At the r2SCAN+rVV10 level, WTiO4 (I41md) ((001)-plane biaxial strain: +2.4%, cell clamped out of plane) (remark: doubtful: the average over energy may be far from the value at the Fermi level itself, and can even change the other way) shows a density of states within about 0.4 eV of the Fermi level of 0.516 states/eV per atom. At the HSE06 level, NbCoSi (R-3m) shows a calculated band gap of 0.51 eV. According to r2SCAN+rVV10, Au2AgPd7Sn2 (Cm) has a density of states within about 0.4 eV of the Fermi level of 0.409 states/eV per atom. According to optPBE-vdW, TaV2Ti2Si10 (I4/mmm) has a density of states within about 0.4 eV of the Fermi level of 0.526 states/eV per atom. According to GFN1-xTB (tight binding), B7NP6 (I-4m2) (under biaxial strain of +1.5% in the (001) plane) has a volume of 11.3 Å³/atom. At the rVV10 level, SnH3BrClF (Pnma) shows a mean electron effective mass of 1.80 m_e. At the r2SCANh level, YAlB2O6 (R-3) shows a volume of 9.7 Å³/atom. According to SCAN, PbZnS2 (R-3m) (at 1.5 GPa) has a calculated band gap of 0.30 eV. According to AM05, Sc5HfLi4 (P4/mmm) (in the Sc5HfCu4 lattice) has a calculated band gap of 0.00 eV. At the r²SCAN level, Sc2Ge2S7 (C2/m) shows a mean distance from the S site to its first shell of neighbours of 2.209 Å. According to LDA, Ca2YSbO6 (Fm-3m) has a hole mass (harmonic mean over directions) of 1.321 m_e. According to rMS-RPBEl, Sr2TeSe2 (I4/mmm) (at 2 GPa) has a hole mass (harmonic mean over directions) of 0.575 m_e. According to PBEsol+DMFT, B2 NiMn (Pm-3m) (under biaxial strain of +0.5% in the (001) plane) has a calculated band gap of 0.00 eV. Experiment gives unstrained NiMn (L1_0, P4/mmm) a band gap of 0 eV (a metal, no gap). According to HSE06, LiNbRuPb (F-43m) has a mean electron effective mass of 0.44 m_e. At the r²SCAN level, OsGaO4 (P21/c) (+1% biaxial strain in the (100) plane) shows a volume of 10.6 Å³/atom. At the revPBE0 level, Sr5Se4Te (I4/m) shows a calculated band gap of 3.68 eV.